Simulation summary

With r2SCAN, we obtain for WNi9Ga2 (space group P4/mmm) a states at the Fermi level per eV per atom of its element (W 5d) of 0.28, a states at the Fermi level per eV per atom of its element (Ni 3d) of 0.25, a states at the Fermi level per eV per atom of its element (Ga 4s) of 0.025 and a states at the Fermi level per eV per atom of its element (Ga 4p) of 0.15.
With r2SCAN, we obtain for Ag3PtF8 (space group C222) a states at the Fermi level per eV per atom of its element (Ag 4d) of 1.15, a states at the Fermi level per eV per atom of its element (Pt 5d) of 0.14 and a states at the Fermi level per eV per atom of its element (F 2p) of 0.23.
Calculations on Ir8Cu (space group I4/mmm, #139) with r2SCAN yield a states at the Fermi level per eV per atom of its element (Ir 5d) of 1.00 and a states at the Fermi level per eV per atom of its element (Cu 3d) of 0.37.
Calculations on Ba2AuZnGe2 (space group P-6m2, #187) with r2SCAN yield a states at the Fermi level per eV per atom of its element (Ba 5d) of 0.39, a states at the Fermi level per eV per atom of its element (Au 5d) of 0.22, a states at the Fermi level per eV per atom of its element (Zn 3d) of 0.011, a states at the Fermi level per eV per atom of its element (Ge 4s) of 0.018 and a states at the Fermi level per eV per atom of its element (Ge 4p) of 0.94.
With r2SCAN, we obtain for Y2Rh2CuSi3 (space group Amm2) a states at the Fermi level per eV per atom of its element (Y 4d) of 0.72, a states at the Fermi level per eV per atom of its element (Rh 4d) of 0.22, a states at the Fermi level per eV per atom of its element (Cu 3d) of 0.090 and a states at the Fermi level per eV per atom of its element (Si 3p) of 0.19.
Calculations on Ba3Au4 (space group Immm, #71) with r2SCAN yield a states at the Fermi level per eV per atom of its element (Ba 5d) of 0.90 and a states at the Fermi level per eV per atom of its element (Au 5d) of 0.039.
With r2SCAN, we obtain for ordered TiCuGe0.5Si0.5As (space group P-4m2, #115) a states at the Fermi level per eV per atom of its element (As 4p) of 0.11.
With r2SCAN, we obtain for NbFeSi (space group Cmcm) a states at the Fermi level per eV per atom of its element (Nb 4d) of 0.66, a states at the Fermi level per eV per atom of its element (Fe 3d) of 0.60 and a states at the Fermi level per eV per atom of its element (Si 3p) of 0.085.